{"compound": "YLaO2H2", "space_group": "P4/nmm, no. 129", "method": "DFT-LDA", "remark": "doubtful", "harmonic average of the effective mass of holes over crystal directions [m_0]": 0.878}